First-principles data

## (0001) face of beta-Si₃N₄ bearing 6.0 NH₂ and 6.0 NH species per square nanometre, surface N atom (bonded to 2 H and Si, and to Cl of the adsorbate; level with the adsorbate-free surface's top heavy atom) beside intact adsorbed ClF3, adsorbed at a surface density of 0.67 × 10¹⁴ per cm²
r2SCAN+rVV10 results
remark: at best metastable, as a reacted form is lower
bond distance R(N–H): 1.02 Å
bond distance R(N–Si): 1.81 Å
r(N_surf–Cl_ads): 2.04 Å